Computed values

We ran HSE06 + spin-orbit coupling on ordered CuIn₀.₅Ga₀.₅Se₂ (I4̄) and found that its Seebeck coefficient at zero doping and T = 600 K is -630 μV/K and its Seebeck coefficient at zero doping and T = 900 K is -401 μV/K.
When MnCN₂ (R3̄m) is calculated with r2SCAN and HSE06, the max. polar LO freq. is 2230 cm^-1.
We ran DFT (r2SCAN) on Cs2SiF6 (Fm-3m) and found that its mean onsite force constant of the cesium atoms is 35 N/m, its mean onsite force constant of the silicon atoms is 626 N/m and its mean onsite force constant of the fluorine atoms is 169 N/m.
When K₂CuNbS₄ (Fddd) (at T = 300 K) is calculated with r2SCAN+rVV10, the lattice thermal conductivity κL is 0.91 W/(m K), the κ_lat without phonon-isotope scattering is 0.92 W/(m K), the lattice thermal conductivity at a crystallite size of 100 nm is 0.81 W/(m K), the phonon thermal diffusivity is 0.61 mm²/s, the volumetric specific heat at constant volume is 1.48 MJ/(m³ K) and the specific-heat-weighted anharmonic phonon linewidth in percent of frequency is 5.0.
When SrAl₂As₂O₇ (R32) (at T = 600 K) is calculated with DFT (r2SCAN), the κL,a is 2.5 W/(m K), the lattice contribution to the b-axis thermal conductivity is 2.5 W/(m K) and the κL along c is 1.9 W/(m K).
When Na2Ba2B10O17(OH)2 (C2) (at 300 K) is calculated with DFT (r2SCAN), the median mean free path Λ of thermal energy carriers is 23 nm, the median group velocity of heat-carrying phonons is 3.3 km/s and the κ-weighted median phonon relaxation time is 6.5 ps.
When ZnAlON (Pmc2₁) is calculated with DFT (r2SCAN) (remark: signs depend on the cell's orientation), the piezoelectric coefficient e15 is -0.13 C/m², the piezoelectric coefficient e24 is -0.52 C/m², the piezoelectric coefficient e31 is -0.31 C/m², the piezoelectric coefficient e32 is -0.25 C/m² and the piezoelectric coefficient e33 is 1.43 C/m².
We ran r2SCAN+rVV10 and r2SCAN on Li₂SnSe₃ (Cc) and found that its piezoelectric stress coefficient e33 maximized over crystal orientation is 0.20 C/m², its effective d33 along the optimum direction is 6.1 pC/N, its max. shear d coefficient is 11.0 pC/N, its magnitude of the hydrostatic piezoelectric coefficient dh is 0.8 pC/N, its largest longitudinal piezoelectric voltage constant is 94.9 mV m/N and its maximum k_t² is 0.8 %.